Calculated properties

Compound, Symmetry, Case, Theory, Remark, Result
delafossite copper indium oxide, -, "yttrium dopant on an indium site, sublattice concentration 1/7", DFT-r2SCAN, -, calculated maximum gap around the Fermi energy 0.961 eV; calculated electronic gap between occupied and empty levels 0.961 eV
GaLa3O, "P4/mmm, No. 123", "neutral hydrogen interstitial, 25-atom cell, chemical potentials of the pure elements", r2SCAN+SOC, doubtful: it includes the strain energy of another functional's geometry, defect formation energy -0.61 eV
CaMg6Y2, P6/mmm, "(10-10) surface, 15.6 Å film", rVV10, doubtful: it includes the strain energy of another functional's geometry, surface energy γ 0.94 J m-2
Sr2MgIn2, P4/mbm, "(100) surface, 7.9 Å film", DFT-PBEsol, -, electronic DOS in a window of about ±0.2 eV centered on the Fermi energy 0.882 states/eV per atom
Rh2Mo, "Pnma, No. 62", "(001) surface plane, thickness t = 12.3 Å", DFT-r2SCAN, -, electronic DOS in a window of about ±0.2 eV centered on the Fermi energy 0.707 states/eV per atom
GaCuZr, "Pnma, No. 62", -, DFT-PBEsol, -, atomic volume 16.0 A^3/atom
LaSrNaF6, "P3, No. 143", "oxygen dopant on a fluorine site (next to 8 F, 1 La, 1 Na and 2 Sr), dopant: O, 8.33%", GW (G0W0@HSE06), -, calculated electronic gap between occupied and empty levels 6.096 eV
Ti5WC4Si2, "P3m1, No. 156", "germanium dopant on a silicon site (next to 6 Ti), sublattice concentration 1/8", DFT-r2SCAN, -, electronic DOS in a window of about ±0.4 eV centered on the Fermi energy 0.292 states/eV per atom
ordered Mg1.5Cd0.5Cu3Si, "P3m1, No. 156", -, TM, doubtful, electronic DOS in a window of about ±0.4 eV centered on the Fermi energy 0.224 states/eV per atom
SnZn5Ti2, "Pbam, No. 55", -, N12, -, electronic DOS in a window of about ±0.4 eV centered on the Fermi energy 0.464 states/eV per atom
GaTiMg2, "P4/mmm, No. 123", -, DFT-r2SCAN, -, electronic DOS in a window of about ±0.4 eV centered on the Fermi energy 0.527 states/eV per atom
PtSbSe, Pmn21, "(010) surface, 5.2 Å film", DFT-PBEsol, -, work function 4.15 eV
rock-salt gallium telluride, -, "boron dopant on a tellurium site, sublattice concentration 1/16", mBEEF, doubtful: it includes the strain energy of another functional's geometry, substitution energy E_sub 2.68 eV
hcp barium, -, "(0001) surface plane, thickness t = 3.6 Å", MS-PBEl, -, surface energy γ 0.31 J m-2
Cu7Ag, "Cmmm, No. 65", "neutral copper-site vacancy (site 3 of 3), Cu-rich case, periodic cell with 32 atoms", PET-OMat-S (machine-learned potential), -, defect formation energy 0.89 eV
BaLaSb, I4/mmm, -, DFT-PBEsol, doubtful: it relaxed to a cell whose proportions differ from the given one's by over 8%, K_0 35 GPa
Co9MoTa2, "P4/mmm, No. 123", "copper dopant on a cobalt site (site 3 of 4), sublattice concentration 1/36", HSEsol, -, electronic DOS in a window of about ±0.4 eV centered on the Fermi energy 0.447 states/eV per atom
Bi2Te2S, P-1, "neutral Te-on-Bi antisite (6-fold site), 30-atom cell", BEEF-vdW, doubtful, net spin magnetisation per cell 0.311 μ_B; max. atomic spin moment m_s 0.035 μ_B
Sc6Ru6ZnGa17, Fm-3m, -, DFT-r2SCAN, -, electronic DOS in a window of about ±0.4 eV centered on the Fermi energy 0.346 states/eV per atom
FeMnB3, "Cmcm, No. 63", "(001) surface plane, thickness t = 5.9 Å", DFT-HSE06, -, magnetic moment per atom 1.00 Bohr magnetons per atom
Ta2MnFe, P4/mmm, -, MACE-MPA-0 (machine-learned potential), without LO-TO splitting, highest optical phonon frequency at Γ 255 cm⁻¹
GaCr3Mn2S8, "R-3m, No. 166", "iron dopant on a manganese site, sublattice concentration 1/4", WC, -, net spin magnetisation per cell 1 μ_B; max. atomic spin moment m_s 4.369 μ_B
Ir7Mn4Ge6, "Im-3m, No. 229", "copper dopant on an iridium site (6-fold site), sublattice concentration 1/14", DFT-PBEsol, not the ground state, electronic DOS in a window of about ±0.4 eV centered on the Fermi energy 0.571 states/eV per atom; spin polarisation near the Fermi level 12.53 %; net spin magnetisation per cell 32.7 μ_B; max. atomic spin moment m_s 3.770 μ_B
B2 AuSc, -, "(110) surface plane, thickness t = 19.0 Å", r2SCAN+SOC, -, electronic DOS in a window of about ±0.2 eV centered on the Fermi energy 0.740 states/eV per atom